| Compound | Space group | System | Method | Result |
|---|---|---|---|---|
| NiCuAl | I4mm | neutral N interstitial, 27-atom cell | r2SCAN | D(E) averaged from about 0.4 eV below to about 0.4 eV above E_F 0.373 states/eV per atom |
| Mg3IrAu2 | P4/mmm | - | WC | D(E) averaged from about 0.2 eV below to about 0.2 eV above E_F 0.280 states/eV per atom |
| NbMnRuGa | F-43m | - | r2SCAN | magnetization M 0.2 Bohr magnetons per atom |
| tetragonal AgCu | #129 | - | PBEsol | volume 14 Å^3/atom |